r2SCAN predicts that ZnTi2O (space group Cmcm) has a net magnetic moment of 0.00 μB per atom.